DFT results

a mean-field microkinetic model on RPBE//rev-vdW-DF2 (worse than guessing on published processes) predicts that thermal Ru ALD on a Ru(0001) substrate with CpRuMe(CO)2 as the precursor and O<sub>2</sub> followed by NH<sub>3</sub> as co-reactants (doses: 10 Pa for 2 s then 100 Pa for 10 s then 100 Pa for 10 s, with 5 s purges) (remark: this model missed its lab check; the model has no sink for the precursor's carbon, so any that stays limits growth; no growth of Ru, with solid RuO2 favoured; that may be false, as this functional puts deposition too far uphill) has a net number of Ru atoms deposited per unit area per cycle at 100 °C of 0.00 atoms/nm² and a net number of Ru atoms deposited per unit area per cycle at 200 °C of 0.00 atoms/nm².